DFT results

1. polar orthorhombic HfO₂ (space group 29) with cation-site Lu at 6.25% and compensating O vacancies on 1.56% of the O sublattice, 0 GPa, Hf₃₀Lu₂O₆₃ quasirandom supercell, single configuration: HSE06 (remark: not checked against measurements) average high-frequency dielectric constant ε∞ 4.36
2. (Al, W) co-doped monoclinic Hf₀.₅Zr₀.₅O₂ (P21/c) with 12.5% Al and 6.25% W on the cation sites, 0 GPa, Hf₁₃Zr₁₃Al₄W₂O₆₄ quasirandom supercell, single configuration: LDA (remark: not checked against measurements) average high-frequency dielectric constant ε∞ 5.12
3. Hf₀.₅Zr₀.₅O₂, tetragonal, S.G. P42/nmc, cation sites 3.12% In and 3.12% Ta, 0 GPa, Hf₁₅Zr₁₅InTaO₆₄ quasirandom supercell, single configuration: PBEsol (remark: not checked against measurements; the cell is held, and may deform if free) average high-frequency dielectric constant ε∞ 5.39
4. tetragonal (P42/nmc) ZrO2 with Ge on 6.25% of the cation sites, with the dopants filling adjacent cation planes in turn, normal to the polar phase's c axis, stress-free, Zr30Ge2O64 cell: r2SCAN (remark: not checked against measurements) average high-frequency dielectric constant ε∞ 5.02
5. P42/nmc tetragonal ZrO₂, La on 6.25% of cation sites, compensating O vacancies on 1.56% of O sites, film constrained in plane to the (001) net of the polar phase, biaxially strained by -2%, own lowest-energy orientation, alloy modeled by one Zr₃₀La₂O₆₃ SQS: r2SCAN (remark: not checked against measurements; the tetragonal cell is distorted, and is tetragonal only on average) average high-frequency dielectric constant ε∞ 4.98
6. polar orthorhombic HfO₂ (space group 29) with cation-site Co at 9.38% and compensating O vacancies on 4.69% of the O sublattice, 0 GPa, Hf₂₉Co₃O₆₁ quasirandom supercell, single configuration: r2SCAN (remark: not checked against measurements) average high-frequency dielectric constant ε∞ 4.68
7. polar orthorhombic Hf₀.₇₅Zr₀.₂₅O₂ (space group 29) with cation-site Ga at 6.25% and compensating O vacancies on 1.56% of the O sublattice, 0 GPa, Hf₂₃Zr₇Ga₂O₆₃ quasirandom supercell, single configuration: LDA (remark: not checked against measurements) average high-frequency dielectric constant ε∞ 5.18
8. tetragonal polymorph of HfO₂ (P42/nmc) with zirconium replacing 75% of the host cations, 0 GPa, Zr₂₄Hf₈O₆₄ quasirandom supercell, single configuration: r2SCAN+rVV10 (remark: not checked against measurements) average high-frequency dielectric constant ε∞ 5.02